{"formula": "Ni3Mn2Sb2", "sg": "Immm, #71", "xc": "r²SCAN", "volume per atom [Å3/atom]": 16}